First-principles data

formula & symmetry & functional & volume [Å³/atom] \\
\hline
tetragonal CaIn4Te3 & I4/mcm & HSEsol & 29.3 \\